| compound | system | functional | remark | mean nearest-neighbour distance of niobium [angstrom] | displacement of the Nb atom from its ideal lattice site [angstrom] | average bond length of the replaced host atom before doping [angstrom] |
|---|---|---|---|---|---|---|
| 2H-WS2 (P63/mmc) with Nb on 3.12% of the W sites (5.7×10²⁰ cm⁻³) | bulk layered crystal, periodic array of neutral dopants, at the undoped r2SCAN+rVV10 lattice, site symmetry -6m2 | r²SCAN+rVV10 | not checked against measurements | 2.447 | 0.00 | 2.409 |